DFT results

1. ilmenite-type LiAsO3, biaxially strained by -1.6% in the (0001) plane: GGA-PBEsol calculated direct band gap 4.193 eV